Calculated properties

* tetragonal AlRu$_4$ (space group I4/m): DFT-r2SCAN lattice constant a 6.021 Å, lattice constant c 3.776 Å, density 10.46 g/cm³, mean distance to the nearest neighbour 2.648 Å, mean distance from Al to its 12 nearest neighbours 2.694 Å
* rhombohedral C$_5$Nb$_2$Ti$_3$ (space group R$\bar{3}$m), germanium atom occupying a carbon lattice site (site 2 of 3), 1/20 substitution: DFT-r2SCAN lattice constant a 3.139 Å, lattice constant c 38.37 Å, mean distance from the doped site to its 6 nearest neighbours 2.391 Å, change in volume per atom 2.946 %
* 1T-niobium disulfide, nitrogen atom occupying a sulfur lattice site, 1/18 substitution: r2SCAN+D3(BJ) lattice constant a 3.369 Å, lattice constant c 5.883 Å, mean distance from the doped site to its 3 nearest neighbours 2.000 Å, change in volume per atom 0.071 %
* triclinic BaCuSr (space group P1), gold atom occupying a copper lattice site (site 2 of 2), 1/12 substitution: DFT-PBEsol lattice constant a 4.350 Å, lattice constant b 7.419 Å, lattice constant c 8.042 Å, mean distance from the doped site to its 2 nearest neighbours 2.602 Å, change in volume per atom 0.464 %
* orthorhombic CGe$_2$Si$_2$ (space group Imm2): DFT-r2SCAN lattice constant a 3.609 Å, lattice constant b 3.628 Å, lattice constant c 25.92 Å
* tetragonal Pb$_4$SSe$_2$Te (space group P4/mmm): DFT-HSE06 lattice constant a 4.404 Å, lattice constant c 12.42 Å, density 7.902 g/cm³, mean distance to the nearest neighbour 3.030 Å, shortest distance between two atoms 2.947 Å
* wolframite-type gallium tantalate (space group P2/c), bismuth atom occupying a gallium lattice site, 1/4 substitution: DFT-HSE06 lattice constant a 4.706 Å, lattice constant b 5.693 Å, lattice constant c 5.087 Å, mean distance from the doped site to its 6 nearest neighbours 2.270 Å, change in volume per atom 7.186 %
* orthorhombic AlIn$_2$N$_2$P (space group Imm2): DFT-PBEsol lattice constant a 3.228 Å, lattice constant b 4.979 Å, lattice constant c 10.50 Å, density 6.211 g/cm³, mean distance to the nearest neighbour 2.188 Å, shortest distance between two atoms 1.951 Å
* tetragonal strontium hafnate (space group I4/mcm), potassium atom occupying a strontium lattice site, 1/6 substitution: DFT-r2SCAN lattice constant a 5.767 Å, lattice constant c 8.295 Å, change in volume per atom 0.844 %
* pyrite platinum pernitride, nickel atom occupying a nitrogen lattice site, 1/16 substitution: DFT-r2SCAN lattice constant a 4.899 Å, mean distance from the doped site to its nearest neighbour 1.697 Å, change in volume per atom 4.443 %
* Ba3Zn2P4 (space group C2/m): DFT-r2SCAN lattice constant a 16.58 Å, lattice constant b 4.368 Å, lattice constant c 7.042 Å, density 4.747 g/cm³, mean distance to the nearest neighbour 2.675 Å, β of the conventional cell 113.8 °
* HfPdSn (space group P63mc), Zr substituting for Hf, 1 in 12: DFT-r2SCAN lattice constant a 4.480 Å, lattice constant c 6.901 Å, mean distance from the doped site to its 14 nearest neighbours 3.187 Å, change in volume per atom 0.128 %
* Sr3Bi2Se6 (space group R-3m): r2SCAN+D3(BJ) lattice constant a 4.294 Å, lattice constant c 61.45 Å
* CuO (space group P42/mmc), Co substituting for Cu, 1 in 16: DFT-r2SCAN lattice constant a 2.880 Å, lattice constant c 5.160 Å, mean distance from the doped site to its 4 nearest neighbours 1.846 Å, change in volume per atom -0.325 %
* monoclinic MgSSeZn (space group Pm): DFT-r2SCAN lattice constant a 6.951 Å, lattice constant b 3.998 Å, lattice constant c 13.07 Å
* Si4Ge3Sn (space group Pmm2), P substituting for Si (next to 4 Ge), under +4.5% of biaxial strain in the (010) plane ({110} on the underlying cubic axes), 25% P: DFT-PBEsol lattice constant a 4.187 Å, lattice constant b 7.789 Å, lattice constant c 5.907 Å, mean distance from the doped site to its 4 nearest neighbours 2.482 Å, change in volume per atom -1.019 %
* tetragonal As$_8$Hf$_2$Ni$_3$Zr$_2$ (space group P$\bar{4}$m2), lead atom occupying an arsenic lattice site (site 4 of 4), dopant: Pb, 6.25%: DFT-r2SCAN lattice constant a 3.867 Å, lattice constant c 17.33 Å, mean distance from the doped site to its 4 nearest neighbours 2.567 Å, change in volume per atom 2.361 %
* rhombohedral Cu$_2$Ir$_3$ (space group R$\bar{3}$m): DFT-PBEsol lattice constant a 2.674 Å, lattice constant c 31.95 Å
* Fe2ZrO5 (space group Cmcm): DFT-r2SCAN lattice constant a 3.794 Å, lattice constant b 10.07 Å, lattice constant c 10.38 Å
* 2H-tungsten ditelluride, platinum atom occupying a tungsten lattice site, 1/8 substitution: r2SCAN+rVV10 lattice constant a 3.543 Å, lattice constant c 14.34 Å, mean distance from the doped site to its 6 nearest neighbours 2.810 Å, change in volume per atom 1.237 %
* tetragonal BaCaMn$_2$O$_5$ (space group P4/mmm): DFT-r2SCAN (remark: not the ground state) lattice constant a 3.877 Å, lattice constant c 7.543 Å, density 5.380 g/cm³, mean distance to the nearest neighbour 2.103 Å, mean distance from Mn to its 5 nearest neighbours 1.962 Å
* Sc2TiPt9 (space group P4/mmm): DFT-r2SCAN lattice constant a 3.960 Å, lattice constant c 11.86 Å
* tetragonal Ca$_2$O$_7$Ru$_2$ (space group I4$_1$/amd), gallium atom occupying a calcium lattice site, 1/8 substitution: DFT-PBEsol lattice constant a 7.138 Å, lattice constant c 10.10 Å, mean distance from the doped site to its 2 nearest neighbours 1.828 Å, change in volume per atom -0.952 %
* tetragonal Ag$_2$Pd$_9$Sn (space group P4/mmm): DFT-r2SCAN lattice constant a 4.022 Å, lattice constant c 11.59 Å